First-principles data

1. VO3 (threefold site) adjacent to Sc in HfO2 with Δμ(O) = −1 eV: hybrid DFT (HSE06) first-electron thermal trap depth below the CBM 1.73 eV, E_relax for the first trapped electron 1.18 eV, effective Hubbard U of the defect 0.617 eV, binding energy 0.913 eV